Calculated properties

We ran r²SCAN0 on TiZrPbSnO$_{6}$ (space group R3m) (remark: doubtful: it includes the strain energy of another functional's geometry) and found that its excess enthalpy over a mechanical mixture of R3m Pb$_{2}$ZrTiO$_{6}$ and R3m Sn$_{2}$ZrTiO$_{6}$ is 6.888 meV/atom.